Compound & System & Method & Remark & Core-level Pd 3d5/2 binding energy (from the Fermi level, calibrated to one measured line) [eV] & Core-level Pd 3d5/2 binding-energy shift (relative to the substrate's own line) [eV] & Initial-state part of the Pd 3d5/2 shift (relative to the substrate's own line) [eV] & Final-state (screening) part of the Pd 3d5/2 shift (relative to the substrate's own line) [eV] \\
\hline
clean Pd(111) & surface Pd atom (bonded to 2 H and 9 Pd; 0.1 Å above the adsorbate-free surface's top heavy atom) beside reacted AsH3 (split into As (on Pd) and 3 × H (on Pd)), adsorption density 0.95 nm⁻² & r2SCAN ΔSCF on r2SCAN+rVV10 geometries & its lab check passed, but had no case like this; other products may be lower & 335.26 & 0.17 & -0.21 & 0.38 \\